First-principles data

1. SiO$_{2}$(101) (α-cristobalite, single SiOH: 4.9 nm⁻²), N atom (in C4H12N2Sb; bonded to 2 C and Sb; one of 2 alike) of the adsorbed product of the step O-H* + Sb(NMe2)3 → O-Sb(NMe2)2* + HNMe2, coverage 0.61 per nm²: PBEsol ΔSCF on r2SCAN+rVV10 geometries (remark: not checked against measurements; the product may have lower forms; less sure, as electrons probably drifted into a level that the hole pulls down) core-level N 1s binding-energy shift (relative to N bonded to 2 C and Sb in gaseous Sb(NMe2)3) 0.57 eV
2. slab model of the orthorhombic Pca21 HfO$_{2}$ (110) surface (free-standing, 8 cation layers), polar axis c, with 1 × (O added as a peroxide) on each face per 36 Å² cell: one-shot HSE06 on r2SCAN+rVV10 orbitals and geometries (remark: not checked against measurements; the k-mesh can miss a band edge) average ionization potential of the two surfaces 7.20 eV, electron affinity referenced to the mean vacuum level of the two surfaces 2.52 eV, theoretical E$_{gap}$ (counting any surface states) 4.67 eV